DFT results

Calculations on YPt (Cmcm) with r2SCAN meta-GGA yield a G-modulus of 34.3 GPa, an elastic modulus (E) of 93.2 GPa, a Poisson ratio (ν) of 0.36, a volumetric mass density of 10.7 g cm⁻³, a K of 108 GPa and an A^U of 0.68. Calculations on MgAg2Ga (#225) with r2SCAN meta-GGA yield a G-modulus of 24.8 GPa, an elastic modulus (E) of 67.8 GPa, a Poisson ratio (ν) of 0.37, a volumetric mass density of 7.57 g cm⁻³, a K of 84.1 GPa and an A^U of 7.2. Calculations on Sc2MoMn3 (#12) with r2SCAN meta-GGA yield a G-modulus of 47.4 GPa, an elastic modulus (E) of 118 GPa, a Poisson ratio (ν) of 0.24, a volumetric mass density of 5.73 g cm⁻³, a K of 76.2 GPa and an A^U of 0.16. With r2SCAN meta-GGA, we obtain for La2NiCuSi4 (#38) a G-modulus of 69.1 GPa, an elastic modulus (E) of 171 GPa, a Poisson ratio (ν) of 0.23, a volumetric mass density of 5.80 g cm⁻³, a K of 107 GPa and an A^U of 0.24. With r2SCAN meta-GGA, we obtain for Ti4TaN4 (#87) a G-modulus of 161 GPa, an elastic modulus (E) of 402 GPa, a Poisson ratio (ν) of 0.25, a volumetric mass density of 7.44 g cm⁻³, a K of 269 GPa and an A^U of 0.15. Calculations on Ba2LaRh9 (#166) with r2SCAN meta-GGA yield a G-modulus of 36.6 GPa, an elastic modulus (E) of 100 GPa, a Poisson ratio (ν) of 0.37, a volumetric mass density of 9.82 g cm⁻³, a K of 124 GPa and an A^U of 1.0. Calculations on Hf4C3O (#65) with r2SCAN meta-GGA yield a G-modulus of 179 GPa, an elastic modulus (E) of 431 GPa, a Poisson ratio (ν) of 0.20, a volumetric mass density of 12.9 g cm⁻³, a K of 241 GPa and an A^U of 0.03. With r2SCAN meta-GGA, we obtain for V5CrGa2 (#139) a G-modulus of 94.2 GPa, an elastic modulus (E) of 237 GPa, a Poisson ratio (ν) of 0.26, a volumetric mass density of 6.94 g cm⁻³, a K of 160 GPa and an A^U of 0.21. With r2SCAN meta-GGA, we obtain for VPt2Zn (#123) a G-modulus of 101 GPa, an elastic modulus (E) of 260 GPa, a Poisson ratio (ν) of 0.29, a volumetric mass density of 14.7 g cm⁻³, a K of 205 GPa and an A^U of 0.38. With r²SCAN+rVV10, we obtain for C2H2N10Rb2 (#14) a G-modulus of 10.1 GPa, an elastic modulus (E) of 26.6 GPa, a Poisson ratio (ν) of 0.31, a volumetric mass density of 2.77 g cm⁻³, a K of 21.7 GPa and an A^U of 1.1. With r2SCAN meta-GGA, we obtain for BaCuO2(O2) (P-1) a G-modulus of 17.6 GPa, an elastic modulus (E) of 47.1 GPa, a Poisson ratio (ν) of 0.34, a volumetric mass density of 4.91 g cm⁻³, a K of 44.8 GPa and an A^U of 3.6. With r2SCAN meta-GGA, we obtain for Zr6FeAg2 (#189) a G-modulus of 29.0 GPa, an elastic modulus (E) of 79.5 GPa, a Poisson ratio (ν) of 0.37, a volumetric mass density of 7.41 g cm⁻³, a K of 103 GPa and an A^U of 0.01.